Computed values

HgCd5S5Se (No. 157), As_S (next to 4 Cd), 6.67% As / HSE06 hybrid DFT / net spin moment of the cell: 1 μB / largest spin moment on one atom: 0.264 μB